Computed values

compound	space group	case	method	remark	highest zone-center phonon frequency [cm⁻¹]
RbAu2PTe4	I222	-	r²SCAN	without LO-TO splitting	350
CdZn3STe3	R3m, #160	-	r²SCAN	without LO-TO splitting	256
B3P2Sb	Imm2, #44	at 2 GPa	GGA-PBEsol	without LO-TO splitting	804
FeZn	Pm-3m, #221	-	DFT-LDA	without LO-TO splitting	291
YTaAs	I4/mmm, #139	+1.5% biaxial strain in the (001) plane	GGA-PBEsol	without LO-TO splitting	213
BaBi2O4	C2/m, #12	+2.4% biaxial strain in the (100) plane, other dimensions held	r²SCAN+D3(BJ)	without LO-TO splitting	668
BiAsSe	C2/m, #12	-	DFT-LDA	without LO-TO splitting	208
In2GaBi3	Cm	-	PET-OMAD-S (machine-learned potential)	without LO-TO splitting	116